| Compound | System | Method | Remark | ¹⁷O quadrupolar coupling constant C_Q [MHz] | EFG tensor asymmetry |
|---|---|---|---|---|---|
| amorphous InGaZnO4 | O atom (bonded to 1 In and 2 Ga; 3.74 Å from the defect) at interstitial H (charge +1; as a hydroxyl; nearest metals Ga at 2.3 Å, Zn at 2.6 Å, In at 2.8 Å, In at 2.9 Å and In at 3.0 Å) | r²SCAN | such values missed their lab check; a learned potential made the glass; includes a lasting rearrangement of the glass | 5.54 | 0.68 |